{"formula": "Ni3Mo2O8(TeO3)", "sg": "C2/m", "xc": "r2SCAN", "mean screening shift of O 1s [eV]": 1.13}
{"formula": "alpha-NbO2", "sg": "I41/a, #88", "xc": "r2SCAN", "mean screening shift of O 1s [eV]": 0.90}